[DFT (PBEsol)] ruthenium palladium silicide RuPdSi₄ in R3̄m, (112̄0) surface plane, d_slab = 8.0 Å: N(E) within ~0.2 eV of E_F = 0.561 states/eV per atom
[DFT (PBEsol)] (110) B2 FeCo surface, d_slab = 7.9 Å: N(E) within ~0.2 eV of E_F = 0.693 states/eV per atom, spin polarisation in the vicinity of the Fermi level = -57.57 %, largest local magnetic moment (spin contribution) = 2.829 Bohr magnetons
[r2SCAN+rVV10] CrTaTe4 in Pmn21, sheet, 2 layers: N(E) within ~0.2 eV of E_F = 0.189 states/eV per atom, spin polarisation in the vicinity of the Fermi level = -31.74 %, largest local magnetic moment (spin contribution) = 3.100 Bohr magnetons
[PBE+rVV10L] ZrSnS₂Se₂ in P2/m (remark: doubtful): N(E) within ~0.2 eV of E_F = 0.156 states/eV per atom